First-principles data

formula & system & theory & remark & intensity-weighted ⟨ν̃_harm⟩ [cm⁻¹] \\
\hline
α-cristobalite SiO2(101) with 4.9 single silanols per nm² & band of the skeletal bend at Mo bonded to three N and O (mixed with the skeletal bend at N bonded to two C and Mo; 2 modes per cell) at the reacting site before the step O-Mo(NMe2)3* → O-MoH(NMe2)2* + MeN=CH2 (earlier: Mo(NMe2)4 binds at O-H and loses NMe2 as HNMe2), 1.6 nm² cell & rev-vdW-DF2 & such values missed their lab check in r2SCAN+rVV10; less sure, as it couples to atoms that were held & 339 \\